formula; symmetry; system; functional; remark; result
diamond-cubic germanium; -; complex of substitutional carbon and substitutional nitrogen, at the measured lattice, charge 0, spin 1/2, about C3v symmetry, nucleus: N with 3 Ge at 1.94 to 1.95 Å, part of the defect, 3.61 Å from the atom with the most spin; r²SCAN on HSE06 geometries; -; "e²Qq/h (¹⁴N) -4.55 MHz; Voronoi spin population of the atom 0.011 electrons"
Re; P63/mmc; C trapped at a vacancy, C next to 5 Re, including the vacancy's formation, C taken from CH4 with release of H2; r²SCAN+rVV10 on rescaled r²SCAN geometries; not checked against measurements; "solution energy E_sol excluding zero-point energy 4.18 eV; energy of dissolution (r2SCAN ZPVE included) 3.63 eV"
the product complex of the gas-phase protolysis WH3Br2 + H2 → WH4Br + HBr; -; doublet; ωB97X-D3(BJ); -; "r(H–Br) for the bond made in the reaction 1.43 Å; Mayer bond order for the hydrogen–bromine bond established in the course of the reaction 0.95"
monoclinic zirconium oxide; P2₁/c, monoclinic; copper incorporated on the zirconium sublattice, total magnetic moment 1 μB for q = -2 and 0 μB for q = -3; hybrid DFT (HSE06); -; "(-2/-3) charge transition level above the VBM 4.14 eV; (-2/-3) charge transition level below the CBM 1.15 eV"